Computed values

Compound; System; Method; Remark; Result
Ti-substituted Hf site in an a-HfO₂ stack with TiN(001) electrodes on both sides and 5.2 more O per square nanometre; distance to the outermost electrode plane 9.6 Å, interface 2, in am-HfO₂, coordination 7 O, sheet density 8.6×10¹³ cm⁻²; DFT-r2SCAN; "one site in one model; not checked against measurements"; formation energy at the electrode's Fermi level (against hcp Ti and hcp Hf) 1.62 eV
O vacancy in TiN(001)/a-ZrO₂/TiN(001); site coordinated to 1 Ti and 3 Zr, 2.0 Å from the electrode's surface plane at interface 1, 8.6×10¹³ cm⁻²; LAK; "one site in one model; not checked against measurements"; "defect formation energy at the electrode Fermi level, referenced to O₂ molecules 5.57 eV; reaction energy for O scavenging from this site by the electrode, interstitial incorporation in its interior (negative = exothermic) 7.53 eV; O scavenging energy with this site's O substituting at an already empty N site in the electrode (negative = energy gain) 1.08 eV"